First-principles data

[r²SCAN] Cd₂CaSbBr₃ [P4/mmm, No. 123] (remark: doubtful: the cell and its end members may not have kept one structure): ΔH_mix relative to Ca₃SbBr₃ (Pm-3m) and Cd₃SbBr₃ (Pm-3m) = -14.62 meV per atom
[GGA-PBEsol] CdCa₂SbBr₃ [P4/mmm, No. 123] (remark: doubtful: the cell and its end members may not have kept one structure): ΔH_mix relative to Ca₃SbBr₃ (Pm-3m) and Cd₃SbBr₃ (Pm-3m) = -7.904 meV per atom